Measurements on LaMnSi2 (Cmcm) find an ordered moment of 2.07 μB (TbFeSi2 type, for Mn, neutron diffraction). PBEsol+SOC gives LaMnSi₂ (Cmcm) a density of states within about 0.2 eV of the Fermi level of 0.442 states/eV per atom, a largest spin moment on one atom of 1.851 μB and a largest orbital moment on one atom, in size of 0.029 μB.
DFT (PBEsol) predicts that VCrP (P-31m) has an elastic constant C33 of 232.3 GPa, an elastic constant C44 of 61.18 GPa, a Poisson's ratio (Hill average) of 0.320, a longitudinal speed of sound in a polycrystal of 5.915 km/s, a transverse speed of sound in a polycrystal of 3.041 km/s and an elastic Debye temperature of 424.0 K.
r2SCAN+rVV10 predicts that HfMn₂Ni₉ (P4/mmm) (-1.5% uniaxial strain parallel to [100]) has a calculated band gap of 0.00 eV.
vdW-DF-C09 predicts that L12 Pd₃Sn (Pm3̄m) (biaxially strained by -3% in the (001) plane, cell otherwise fixed) has an energy relative to the unstrained cell of 37.05 meV/atom and a mean in-plane stress, positive in tension of -13.52 GPa.
BEEF-vdW gives TaTi₂Se₆ (C2/m) (biaxially strained by -3.6% in the (001) plane, cell otherwise fixed) a calculated band gap of 0.00 eV.
r2SCAN meta-GGA gives ZnAl2B6 (P6/mmm) (P6/mmm order with 42% unlike pairs) a density of 3.938 g/cm³, a mean distance to the nearest neighbour of 1.954 Å, a lattice constant a of 5.216 Å and a lattice constant c of 6.593 Å.
HSE06+D3 predicts that CS2 (P42/mnm) has a calculated band gap of 4.07 eV.
r2SCAN meta-GGA predicts that RhPt₂Cu₄Ni (I4/mmm) (-1.5% equibiaxial strain in (001)) has a volume of 12.6 Å³/atom.
HSE06 hybrid DFT predicts that K₂AgAuS₂ (C2/m) has a calculated band gap of 3.05 eV.
r2SCAN meta-GGA predicts that Na₂CuAsO₄ (P1) (in the Ag₂CuAsO₄ lattice) has a mean distance to the nearest neighbour of 1.878 Å and a mean distance from the Na site to its first shell of neighbours of 2.403 Å.
PBE0-1/3 gives Cd₄GeSiO₈ (P2/m) a calculated band gap of 3.93 eV.
MACE-MPA-0 (machine-learned potential) predicts that MgFe₂Pd₉ (I4/mmm) (I4/mmm chemical order, 67% hetero-pairs) has a transverse speed of sound in a polycrystal of 2.529 km/s and an elastic Debye temperature of 340.5 K.
HSE06 hybrid DFT predicts that CsTiSe₂ (C2/c) (-2% equibiaxial strain in (100)) has a volume of 35.7 Å³/atom.
rev-vdW-DF2 predicts that GaGeTe3 (P-31m) has a density of states within about 0.2 eV of the Fermi level of 0.233 states/eV per atom.
PET-MAD-S 1.6 (machine-learned potential) predicts that Nb₂ZrTaW₄Si₄ (Amm2) has a shear modulus (Hill average) of 121.0 GPa, a Young's modulus (Hill average) of 303.9 GPa, a Poisson's ratio (Hill average) of 0.256, a longitudinal speed of sound in a polycrystal of 5.599 km/s, a transverse speed of sound in a polycrystal of 3.208 km/s and an elastic Debye temperature of 426.8 K.
r2SCAN meta-GGA gives LaTaO4 (I41/amd) a bulk modulus of 120 GPa.
MACE-MPA-0+D3(BJ) (machine-learned potential) gives MgZnO₂ (P3m1) a volume of 12.0 Å³/atom.
RPA@r2SCAN predicts that SrNi₂Pb₂ (I4/mmm) has an energy of formation of -0.15 eV/atom.
DFT (PBEsol) gives CdZrF₆ (R3̄) a volume of 18.6 Å³/atom.
rigid-ion Morse (force field) gives Mg3ZnO4 (Pmmm) (+1% biaxial strain in the (100) plane) a volume of 9.5 Å³/atom.
DFT-LDA gives Ca₂Ti₂SnO₈ (C2/m) a calculated band gap of 3.05 eV.
DFT (PBEsol) predicts that Nb4Mo2Co7 (R3m) (+1.2% biaxial strain in the (0001) plane) has a lattice constant a of 4.824 Å, a lattice constant c of 25.29 Å, a density of 9.543 g/cm³, a mean distance to the nearest neighbour of 2.473 Å, a shortest distance from Nb to its first shell of neighbours of 2.536 Å and a longest distance from Nb to its first shell of neighbours of 3.068 Å.
r2SCAN+rVV10 predicts that InAl₃STe₅ (Cm) has a mean electron mass of 0.31 m_e.
BEEF-vdW gives Ge₆Se₅Te (C2/m) (at 2 GPa) a volume of 23.9 Å³/atom.